Computed values

Compound	Space group	Functional	DOS near EF (about ±0.4 eV) [states/eV per atom]
Ba3N	P63/mcm	vdW-DF-C09	0.628